monoclinic MnB4 (manganese tetraboride) (space group P2_1/c) / revTPSS / spin moment per Mn atom 0.00 μ_B
InAlP2 (space group I-42d) / HSE06 / length of lattice vector a 5.685 Å / cell length c 11.323 Å